DFT results

MoNbO$_6$Pa (space group #163) | r²SCAN+U | E_above_hull: 181 meV/atom | mass density: 7.36 g/cm3 | heat of formation with spin-orbit effects included: -2.905 eV/atom
Nb$_3$RhS$_6$ (space group #182) | DFT-r2SCAN | (ρλ)_max (worst transport axis): 69.9 ×10⁻¹⁶ Ω m²
Ba$_2$MgTe$_5$U (space group #36) | r²SCAN+rVV10 | mean net atomic charge of Ba from Bader analysis: 1.42 e | mean net atomic charge of Mg from Bader analysis: 1.59 e | mean net atomic charge of U from Bader analysis: 1.77 e | mean net atomic charge of Te from Bader analysis: -1.24 e
Ca$_2$K$_3$NpO$_6$ (space group #12) | r²SCAN+U | net magnetization: 0.17 μ_B/atom
F$_8$Na$_2$RbSn (space group #10) | DFT-r2SCAN | hole mass m$_h$ at 6 degrees from [101]: 42 m_e
Al$_4$Au$_3$Ba$_2$Mg (space group #115) | DFT-r2SCAN | plasma frequency: 3.97 eV | RMS Fermi velocity: 4.98 ×10⁵ m/s | ρ$_{0λ}$ product: 16.3 ×10⁻¹⁶ Ω m² | lowest free-carrier plasma energy: 2.90 eV | largest principal value of ω$_p$: 4.41 eV | resistivity × MFP along the best axis: 12.9 ×10⁻¹⁶ Ω m²
Mn3O6H (space group Cm) | r²SCAN+U | Bader volume averaged over Mn sites: 7.1 Å³ | Bader volume averaged over O sites: 11.7 Å³ | Bader volume averaged over H sites: 1.5 Å³
AgBr$_6$K (space group #2) | r²SCAN+rVV10 | calculated direct band gap: 1.19 eV
Pt2AsTe (space group R3m) | r²SCAN+rVV10 | electric field gradient V$_{zz}$ at As: 10.1 ×10²¹ V/m² | η$_Q$(As): 0.00 | As NQCC (absolute value): 76.3 MHz | highest-frequency As NQR line: 38.2 MHz | electric field gradient V$_{zz}$ at Te: -15.9 ×10²¹ V/m² | η$_Q$(Te): 0.00
Ru$_3$Se$_8$ (space group #148) | DFT-r2SCAN | E$_{form}$: -0.36 eV/atom
Ag$_5$S$_6$Te (space group #12) | DFT-r2SCAN (remark: elastically unstable) | C$_{11}$: 80.5 GPa | C$_{12}$: 52.2 GPa | C$_{13}$: 49.3 GPa | C$_{22}$: 111 GPa | C$_{23}$: 59.7 GPa | C$_{33}$: 95.1 GPa
Nb2PtSe2S4 (space group C2/m) | r²SCAN+rVV10 | mean net atomic charge of Pt from Bader analysis: 0.17 e | mean net atomic charge of Nb from Bader analysis: 1.82 e | mean net atomic charge of Se from Bader analysis: -0.62 e | mean net atomic charge of S from Bader analysis: -0.64 e
Au$_2$CaZn$_2$ (space group #129) | DFT-r2SCAN | V/N: 20.0 Å3/atom
CuInAl4Se8 (space group C2) | DFT-r2SCAN | electric field gradient V$_{zz}$ at Cu: 1.19 ×10²¹ V/m² | η$_Q$(Cu): 0.28 | Cu NQCC (absolute value): 6.35 MHz | highest-frequency Cu NQR line: 3.21 MHz | electric field gradient V$_{zz}$ at In: 2.13 ×10²¹ V/m² | η$_Q$(In): 0.36
Co$_2$NiTi$_5$Zr$_2$ (space group #127) | DFT-r2SCAN | (ρλ)_max (worst transport axis): 25.1 ×10⁻¹⁶ Ω m² | degree of transport spin polarisation: -1 %
C$_{17}$H$_{17}$BrO$_5$ (space group #4) | r²SCAN+rVV10 | Br 4p orbital occupancy per atom: 5.0 | VBM-referenced center of mass of the occupied Br 4p partial DOS: -2.18 eV